Compound & Symmetry & Theory & Result \\
\hline
La3BiN & Cmcm & r2SCAN+rVV10 & ρ$_{calc}$ 7.36 g/cm3; energy above the lowest-energy combination of other phases 63 meV/atom; cohesive energy E$_c$ 5.16 eV/atom; DOS at the Fermi level 0.51 per eV per atom \\
Mo17FeSi36 & P4/mmm & DFT (r2SCAN) & ρ$_{calc}$ 6.24 g/cm3; energy above the lowest-energy combination of other phases 22 meV/atom; cohesive energy E$_c$ 5.41 eV/atom; DOS at the Fermi level 0.07 per eV per atom \\
NbO(PO4) & P4/n & DFT (r2SCAN) & ρ$_{calc}$ 4.00 g/cm3; cohesive energy E$_c$ 6.12 eV/atom \\
hexagonal Mn$_6$Fe$_4$Ge$_3$Si$_3$ & P-62m, hexagonal & DFT (r2SCAN) & ρ$_{calc}$ 6.88 g/cm3; cohesive energy E$_c$ 4.22 eV/atom; DOS at the Fermi level 0.529 per eV per atom \\